DFT results

1. CuAu-I ordered InGaAs2, Ga-site Si, substituted fraction x = 1/8: r²SCAN unit-cell edge length a 4.162 Å, c lattice constant 5.922 Å, doped-site bond distance d_avg, averaged over the 4 nearest neighbours 2.423 Å, volumetric strain based on volume per atom 0.502 %
2. Mo3ReS8 (Pmm2), S-site Cl (site 1 of 4), doped with 6.25% chlorine: PBE+D3(BJ) unit-cell edge length a 3.126 Å, cell parameter along the b axis 12.07 Å, c lattice constant 5.446 Å, doped-site bond distance d_avg, averaged over the 3 nearest neighbours 2.499 Å, volumetric strain based on volume per atom 0.029 %